First-principles data

A15 V3Pb (Pm-3n), -1.6% uniaxial strain along [111]
functional: SevenNet-0 (machine-learned potential)
energy relative to the unstrained structure: 0.794 meV/atom
uniaxial stress (+ tensile, − compressive): -1.005 GPa